First-principles data

r2SCAN+rVV10 run on tetragonal rhodium thorium telluride RhTh3Te2 (P4/mmm) finished: ΔEf = -1.0 eV/atom
PBEsol run on tetragonal lanthanum thorium antimonide La4ThSb5 (I4/m) finished: ΔEf = -1.2 eV/atom
HSE06 run on AgCu2PSe4 (I-42m) finished: ΔEf = -0.3 eV/atom
r2SCAN+rVV10 run on PdSO4 (C2/c) finished: ΔEf = -1.1 eV/atom
r2SCAN run on tetragonal barium magnesium germanide BaMgGe (P4/nmm) finished: ΔEf = -0.6 eV/atom
r2SCAN run on tetragonal ScRu2Al intermetallic (P4/mmm) finished: ΔEf = -0.6 eV/atom
r2SCAN run on tetragonal MnCo5Al4 intermetallic (P4/mmm) finished: ΔEf = -0.5 eV/atom
r2SCAN run on cubic actinium aluminum oxide AcAlO3 (Pm-3m) finished: ΔEf = -3.6 eV/atom
r2SCAN+rVV10 run on trigonal calcium gadolinium oxide Ca2GdO3 (P-3m1) finished: ΔEf = -3.2 eV/atom
r2SCAN+U run on orthorhombic copper magnesium oxide CuMgO2 (Cmme) finished: ΔEf = -1.9 eV/atom
r2SCAN run on tetragonal Ag2GaBSe4 (I-4) finished: ΔEf = -0.3 eV/atom
r2SCAN run on α-PbO2-type titanium dioxide finished: ΔEf = -3.3 eV/atom [experimental value: TiO2 (phase not stated): formation enthalpy -939.7 kJ/mol (298.15 K)]
r2SCAN run on SrCu2Si2 (I4/mmm) finished: ΔEf = -0.4 eV/atom
r2SCAN+rVV10 run on monoclinic calcium titanium oxide Ca2Ti3O8 (C2/m) finished: ΔEf = -3.5 eV/atom
r2SCAN+rVV10 run on Heusler Fe2TiSi finished: ΔEf = -0.6 eV/atom
r2SCAN+rVV10 run on anorpiment (As2S3) (P-1) finished: ΔEf = -0.2 eV/atom [experimental value: As2S3 (α, orpiment, P21/c): formation enthalpy -85.8 kJ/mol (298.15 K)]
r2SCAN run on rhombohedral PtAg4 intermetallic (R-3m) finished: ΔEf = 0.0 eV/atom
r2SCAN run on cubic ScCu2Al intermetallic (Fm-3m) finished: ΔEf = -0.4 eV/atom
r2SCAN run on V2AlB6 (P6/mmm) finished: ΔEf = -0.5 eV/atom
r2SCAN+U run on trigonal Li2CoO2F (P-3m1) finished: ΔEf = -2.2 eV/atom
HSE06 run on Na2Ti2O5 (C2/m) finished: ΔEf = -2.7 eV/atom [experimental value: Na2Ti2O5 (orthorhombic): formation enthalpy -2513.7 kJ/mol (298 K)]
HSE06+D3 run on rhombohedral ZnInAsTe (R3m) finished: ΔEf = -0.4 eV/atom
PBEsol run on cubic ScZrTcRu intermetallic (F-43m) finished: ΔEf = -0.4 eV/atom
HSE06 run on tetragonal lanthanum oxytelluride (I4/mmm) finished: ΔEf = -3.2 eV/atom